Computed values

| Compound | Symmetry | Case | experimental value | Theory | Result |
|---|---|---|---|---|---|
| IrCu | P6̄m2 | biaxial ε_∥ = +1.5%, (0001) plane | - | PET-OMat-S (machine-learned potential) | lowest optical phonon at the zone centre (negative if imaginary) 88.00 cm⁻¹ |
| CoFeN₂ | P4̄m2 | biaxial ε_∥ = +2.4%, (001) plane | - | GGA-PBEsol | lowest optical phonon at the zone centre (negative if imaginary) 128.6 cm⁻¹ |
| VNbSi2 | R-3m | - | - | PET-OMat-S (machine-learned potential) | lowest optical phonon at the zone centre (negative if imaginary) 162.8 cm⁻¹ |
| ordered Hg₀.₅Zn₀.₅S₀.₅Se₀.₅ | P3m1 | - | - | GGA-PBEsol | lowest optical phonon at the zone centre (negative if imaginary) 30.12 cm⁻¹ |
| Mg3SeTe2 | P-3m1 | - | - | MACE-MPA-0 (machine-learned potential) | lowest optical phonon at the zone centre (negative if imaginary) 54.89 cm⁻¹ |
| InGa₂N₃ | I4̄m2 | biaxial ε_∥ = +2%, (001) plane | - | r²SCAN | lowest optical phonon at the zone centre (negative if imaginary) 125.9 cm⁻¹ |
| Cd₂AsBr | R3m | - | - | MACE-MPA-0 (machine-learned potential) | lowest optical phonon at the zone centre (negative if imaginary) 24.97 cm⁻¹ |
| 8H-ZnS | P63mc | +1.5% uniaxial strain along [0001] | unstrained ZnS (phase not stated): electronic permittivity = 5.2 (optical dielectric constant); unstrained ZnS (β, F-43m): refractive index = 2.4 | r²SCAN | lowest optical phonon at the zone centre (negative if imaginary) 33.77 cm⁻¹; mean electronic relative permittivity 5.428; long-wavelength refractive index (mean over directions) 2.330 |
| Cd₄MnSe₅ | R3m | - | - | MACE-MPA-0 (machine-learned potential) | lowest optical phonon at the zone centre (negative if imaginary) 22.58 cm⁻¹ |
| Sb₇As | R3m | - | - | GGA-PBE | lowest optical phonon at the zone centre (negative if imaginary) 44.31 cm⁻¹ |
| Al₂BN₃ | - | sheet, in-plane ε_xx = ε_yy = +2% | - | GGA-PBE | lowest optical phonon at the zone centre (negative if imaginary) 214.0 cm⁻¹ |
| CuO | P4₂/mmc | under uniaxial strain of +1% in the [110] direction | - | AM05 | lowest optical phonon at the zone centre (negative if imaginary) 162.9 cm⁻¹ |
| Th3Al2 | P4/mbm | -1.5% biaxial strain in the (001) plane | - | PET-MAD-S 1.6 (machine-learned potential) | lowest optical phonon at the zone centre (negative if imaginary) 47.84 cm⁻¹ |
| NbZr₂TiSi₈ | Amm2 | - | - | PET-OMAD-S (machine-learned potential) | lowest optical phonon at the zone centre (negative if imaginary) 154.3 cm⁻¹ |
| cubic Na3SbSe4 | I-43m | - | - | r²SCAN | lowest optical phonon at the zone centre (negative if imaginary) 55.28 cm⁻¹ |
| wurtzite CdO | - | - | - | PET-OMat-S (machine-learned potential) | lowest optical phonon at the zone centre (negative if imaginary) 65.24 cm⁻¹ |
| bulk Janus 3R-MoSSe | - | biaxial ε_∥ = -3%, (0001) plane | - | r2SCAN+D3(BJ) | lowest optical phonon at the zone centre (negative if imaginary) 213.6 cm⁻¹ |
| CuGaTi₂O₆ | R3 | - | - | SevenNet-0 (machine-learned potential) | lowest optical phonon at the zone centre (negative if imaginary) 80.25 cm⁻¹ |
| ordered Zr₀.₅Hf₀.₅O₂ | P4̄m2 | biaxial ε_∥ = -1%, (001) plane | - | GGA-PBE | lowest optical phonon at the zone centre (negative if imaginary) 85.11 cm⁻¹ |
| ordered Ga₀.₂₅In₀.₇₅N | P4̄3m | - | - | revPBE | lowest optical phonon at the zone centre (negative if imaginary) 109.2 cm⁻¹ |
| TaS₂ | - | sheet, in-plane ε_xx = ε_yy = -1.5% | - | PET-MAD-S 1.6 (machine-learned potential) | lowest optical phonon at the zone centre (negative if imaginary) 202.6 cm⁻¹ |
| ordered PbS₀.₂₅Se₀.₂₅Te₀.₅ | Pm | - | - | rVV10 | lowest optical phonon at the zone centre (negative if imaginary) 20.14 cm⁻¹ |
| cubic PbTiO₃ | - | 3 GPa | PbTiO3 (P4mm) at ambient pressure: electronic permittivity = 6.25, refractive index = 2.6977 (at 589 nm) | GGA-PBE | lowest optical phonon at the zone centre (negative if imaginary) -161.9 cm⁻¹; mean electronic relative permittivity 8.507; long-wavelength refractive index (mean over directions) 2.917; birefringence (extraordinary less ordinary index) 0.000 |
| hcp Au | - | - | - | r²SCAN | lowest optical phonon at the zone centre (negative if imaginary) 38.06 cm⁻¹ |